Computed values

Task: estimate the DLPNO-CCSD(T)/CBS//B3LYP-D4 plus ωB97M-V/SMD solvation result for the wet-etch reaction in which aqueous HF₂⁻ breaks the Si-Si bond of silicon modeled as a SiH₂F-SiH₃ cluster (3 added explicit waters, c(etchant) = 1 mol/L, along the associative path) (remark: this method missed its lab check; in ωB97M-V/SMD it lies below a neighboring minimum, so is no barrier from that side).
Answer: G_rel of TS3 (Si–F formation + H transfer, 25 °C, zero at isolated reactants) 67.2 kJ/mol and Gibbs free energy change at 25 °C from the separated reactants to transition state 4 (in which 2 H transfers occur) 49.1 kJ/mol

Task: estimate the a collision-limit estimate on CCSD(T)//PBE0-D3(BJ) result for the gas-phase reaction [AlH2F]2 → 2 AlH2F (remark: not checked against measurements).
Answer: upper bound on log10(k∞/s⁻¹) at 200 °C -1.6, upper bound on log10(k∞/s⁻¹) at 300 °C 1.8 and upper bound on log10(k∞/s⁻¹) at 400 °C 4.2

Task: estimate the ωB97M-V//ωB97X-D3(BJ) result for the gas-phase ligand-exchange reaction ScBr₃ + SiH₃N(CH₃)₂ → Sc(N(CH₃)₂)Br₂ + SiH₃Br (remark: not checked against measurements).
Answer: reaction enthalpy ΔHr (298 K) 39.1 kJ/mol, ΔG_rxn (100 °C, 1 bar) 41.2 kJ/mol, ΔG_rxn (200 °C, 1 bar) 41.8 kJ/mol, ΔG_rxn (300 °C, 1 bar) 42.5 kJ/mol and ΔG_rxn (400 °C, 1 bar) 43.2 kJ/mol

Q: What does PBEsol + Boltzmann transport with a constant mean free path give for orthorhombic SnNi₂P [Pnma, no. 62] (r2SCAN-relaxed structure, b < c < a) (remark: not checked against measurements)?
A: The transverse Lorentz-force magnetoresistance Δρ/ρ (mean over three axes, B × MFP = 100 T nm) is 3.3 %, the transverse Lorentz-force magnetoresistance Δρ/ρ (mean over three axes, B × MFP = 1000 T nm) is 49 %, the longitudinal orbital magnetoresistance Δρ/ρ at Bℓ = 100 T nm, averaged over three axes is 1.7 % and the longitudinal orbital magnetoresistance Δρ/ρ at Bℓ = 1000 T nm, averaged over three axes is 18 %.

Task: estimate the ωB97M(2) with measured sublimation enthalpies result for the reaction 5 Al(C2H5)3(g) + TaCl5(g) → Ta(s) + 5 Al(C2H5)2Cl(g) + 5/2 C2H4(g) + 5/2 C2H6(g) (remark: the same calculation in ωB97M-V missed its lab check).
Answer: enthalpy change of the reaction at 298 K -2.12 eV

Q: What does rev-vdW-DF2 give for the NHCHCHNH adsorbate on the Al/Ni-terminated NiAl(110) facet (remark: this method missed its lab check)?
A: The adsorption energy ΔE_ads (exothermic negative) is -2.26 eV and the formation energy E_f with respect to gaseous NH₃, CH₄ and H₂ is 2.52 eV.

Task: estimate the optB88-vdW on rev-vdW-DF2 geometries result for an ordered monolayer of the silanetriol C7H10O3Si (O-H* + R-Si(OH)3 → O-Si(OH)2R* + H2O, R = benzyl) on α-cristobalite SiO2(101) with 4.9 single silanols per nm² (4.9 molecules per nm², 2 per cell) (remark: this kind of calculation missed its lab check; such changes were mostly too negative; the silanes aren't cross-linked).
Answer: work function shift relative to the uncoated surface, from the vacuum potential step in the absence of band bending -0.01 eV

Task: estimate the transition-state theory on rev-vdW-DF2//r2SCAN+rVV10 result for the reaction [C4H7O]* + Hf(OtBu)4 → OtBu* + [C4H7O]Hf(OtBu)3* (Hf(OtBu)4 = tetrakis(tert-butoxo)hafnium) at a full inhibitor layer of butanal (bound by butanal → C4H7O* + ½ H2; 3.8 per nm²) on Ru(0001) (clean surface) (in-plane cell area 1.57 nm², pressure of the gas 10 Pa) (remark: not checked against measurements; from a constrained structure, not a true saddle; the final products' energy is unknown; with estimated vibrations).
Answer: log₁₀ of the net reaction rate per surface site (s⁻¹) at 150 °C, side reactions ignored -40.9, log₁₀ of the net reaction rate per surface site (s⁻¹) at 250 °C, side reactions ignored -34.1 and log₁₀ of the net reaction rate per surface site (s⁻¹) at 350 °C, side reactions ignored -29.5

Q: What does harmonic transition-state theory on r2SCAN+rVV10//rev-vdW-DF2 give for the reaction CH3C(CH)N* → CH3C(C)N* + H* on Mo(321) (remark: the same calculation in rev-vdW-DF2 missed its lab check on barriers)?
A: The decadic logarithm of the forward rate coefficient in s⁻¹ at 200 °C is 6.3, the decadic logarithm of the forward rate coefficient in s⁻¹ at 300 °C is 7.5, the decadic logarithm of the forward rate coefficient in s⁻¹ at 400 °C is 8.3 and the log10 kb (s⁻¹ per site, unit coverages) at 300 °C is 3.3.

Q: What does r2SCAN+rVV10 give for the 180° domain wall on the (101̄0) plane in wurtzite Al₀.₇₄₁Mg₀.₁₃₀Hf₀.₁₃₀N (IDB* zigzag inversion boundary, a single random decoration of 216 lattice sites)?
A: The lattice parameter a of a single domain is 3.210 Å and the single-domain lattice parameter c is 5.002 Å.

Task: estimate the scalar-relativistic r2SCAN result for an isolated pair of neutral S and Cd atoms (lowest electronic state found, the interaction energy over the bare nuclei's repulsion) (remark: not checked against measurements).
Answer: screening function χ at an internuclear separation of 0.6 Å 0.0445, screening function χ at an internuclear separation of 0.7 Å 0.0316, screening function χ at an internuclear separation of 0.8 Å 0.0215, screening function χ at an internuclear separation of 0.9 Å 0.0146, screening function χ at an internuclear separation of 1 Å 0.0101 and screening function χ at an internuclear separation of 1.1 Å 0.00706

Q: What does optB88-vdW//r2SCAN+rVV10 give for the reaction O-[C5H13O2Si]* + Ru(EtCp)2 → O-Ru(EtCp)* + [C5H13O2Si]EtCp (Ru(EtCp)2 = bis(ethylcyclopentadienyl)ruthenium) at a full inhibitor layer of trimethoxy(propyl)silane (bound by Si(nPr)(OMe)3 + H* → SiC5H13O2* + CH4O; 2.0 per nm²) on OH-terminated a-WO₃ (4.1 OH/nm²) as a model for tungsten native oxide (slab cell with a surface area of 1.46 nm²) (remark: not checked against measurements; a structure isn't fully relaxed; from a constrained structure, not a true saddle; one patch of a glass that a learned potential made)?
A: The transition-state energy relative to the separated reactants is 4.76 eV and the activation energy Ea referenced to the adsorbed state is 5.85 eV.